{"formula": "Cu2PtO4", "sg": "C2/m", "xc": "r2SCAN meta-GGA", "Pugh ratio (K/G)": 3.21, "vl [km s⁻¹]": 4.46, "shear wave velocity [km s⁻¹]": 2.09, "average sound velocity [km s⁻¹]": 2.35, "Debye temperature (ΘD) [K]": 314, "minimum lattice thermal conductivity [W m-1 K-1]": 0.97}
{"formula": "La2VIr4Si3", "sg": "P-4m2", "xc": "r2SCAN meta-GGA", "average Bader volume per La atom [Å^3]": 19.5, "average Bader volume per V atom [Å^3]": 10.7, "average Bader volume per Ir atom [Å^3]": 23.0, "average Bader volume per Si atom [Å^3]": 12.0}
{"formula": "Li5Ce5Si4N12", "sg": "#117", "xc": "r2SCAN meta-GGA", "mean Bader charge on lithium atoms [e]": 0.87, "mean Bader charge on cerium atoms [e]": 1.88, "mean Bader charge on silicon atoms [e]": 3.14, "mean Bader charge on nitrogen atoms [e]": -2.19}
{"formula": "SrNb(PO4)2", "sg": "#12", "xc": "r2SCAN shifted to the HSE06 gap", "589 nm refractive index for polarization 24° off the c-axis": 1.74, "n (λ = 589 nm, E at 8° to b)": 1.77, "real part of the refractive index at 589 nm with the electric field 28° off the a axis": 1.81}
{"formula": "meridianiite-type MgCrO4·11H2O", "xc": "r2SCAN+rVV10", "[1−10]-direction electron mass [m_0]": 12, "[110]-direction electron mass [m_0]": 20}
{"formula": "Y3AgGa3Ge2", "sg": "P-62m", "xc": "r2SCAN meta-GGA", "L* value": 79, "a* coordinate in CIELAB color space": -1, "CIE 1976 b* coordinate": -3, "C* (CIELAB color)": 3}
{"formula": "Sr3Ga10GeO20", "sg": "C2/m", "xc": "r2SCAN meta-GGA", "n-type DOS effective mass [m_0]": 0.34, "CB effective density of states at 300 K [cm⁻³]": 4.9e+18, "energy of the next conduction band above the lowest one [eV]": 2.01, "mh* [m_0]": 4.4, "m*_DOS,h [m_0]": 8.9, "effective density of states in the valence band at 300 K [cm⁻³]": 6.6e+20}
{"formula": "BaZnAl2", "sg": "#160", "xc": "r2SCAN meta-GGA", "energy width ΔE of the hyperbolic window [eV]": 0.00, "interband ε2 averaged over 800–2500 nm": 39}
{"formula": "LaRh6Ge4", "sg": "#187", "xc": "r2SCAN meta-GGA", "enthalpy of formation [eV atom⁻¹]": -0.79}
{"formula": "Y2InN", "sg": "#194", "xc": "r2SCAN meta-GGA", "distance between the nearest yttrium and nitrogen atoms [Å]": 2.44, "distance between the nearest yttrium and indium atoms [Å]": 3.30}
{"formula": "Sc2Pd2Ge3", "sg": "#63", "xc": "r2SCAN meta-GGA", "electron occupation of the 3d subshell per scandium atom": 1.9, "centroid of the occupied Sc 3d PDOS (EF = 0) [eV]": -2.12, "electron occupation of the 4d subshell per palladium atom": 9.3, "centroid of the occupied Pd 4d PDOS (EF = 0) [eV]": -3.95, "electron occupation of the 4s subshell per germanium atom": 1.4, "centroid of the occupied Ge 4s PDOS (EF = 0) [eV]": -9.43}
{"formula": "Rb2GeBr2Cl4", "sg": "#139", "xc": "r2SCAN+rVV10", "occupied Br 4p band centre relative to the VBM [eV]": -1.24, "electron occupation of the 3p subshell per chlorine atom": 5.5, "occupied Cl 3p band centre relative to the VBM [eV]": -1.86}
{"formula": "BaRh2Zn3", "sg": "#191", "xc": "r2SCAN meta-GGA", "mean atomic volume [Å³ per atom]": 18.9}
{"formula": "Pd8Ga2Ge", "sg": "C2/m", "xc": "r2SCAN meta-GGA", "mean atomic volume [Å³ per atom]": 15.2}
{"formula": "cobalt(II) telluride", "sg": "#129", "xc": "r2SCAN+rVV10", "distance between the nearest cobalt and tellurium atoms [Å]": 2.52}
{"formula": "LiCa3Si2N5", "sg": "#15", "xc": "r2SCAN meta-GGA", "average Bader volume per Li atom [Å^3]": 3.3, "average Bader volume per Ca atom [Å^3]": 12.2, "average Bader volume per Si atom [Å^3]": 3.4, "average Bader volume per N atom [Å^3]": 17.8}